Re migration by the vacancy mechanism in RhAl (Pm-3m) (on Rh's site, paired with a vacancy of Rh) was studied in PBEsol on r2SCAN geometries (remark: the same calculation in r2SCAN missed its lab check), where its activation energy of diffusion at a fixed vacancy concentration equals 4.50 eV.
Within r2SCAN meta-GGA, gold diffusing by the vacancy mechanism in Al3 Ru2 (I4/mmm, #139) (substitutional on the Ru site, paired with V_Ru) (remark: this method missed its lab check; an upper bound) is found to have an activation energy of diffusion at a fixed vacancy concentration of 3.19 eV.
Within optB86b-vdW on r2SCAN geometries, chromium diffusing by the vacancy mechanism in Ni2 Si1 (Pnma, #62) (at a Ni lattice site with a paired Ni vacancy, cell axes ordered b < a < c) (remark: the same calculation in r2SCAN missed its lab check) is found to have an activation energy of diffusion at a fixed vacancy concentration of 1.33 eV.
Within RPBE on r2SCAN geometries, potassium diffusing by the vacancy mechanism in Ru1 Si1 (Pm-3m, #221) (substitutional on the Si site, paired with V_Si) (remark: the same calculation in r2SCAN missed its lab check; may not be converged with the cell's size) is found to have an activation energy of diffusion at a fixed vacancy concentration of 1.80 eV.
Within r2SCAN meta-GGA, Sb migration by the vacancy mechanism in HfC (Fm-3m) (on C's site, paired with a vacancy of C) (remark: this method missed its lab check) is found to have an activation energy of diffusion at a fixed vacancy concentration of 3.83 eV.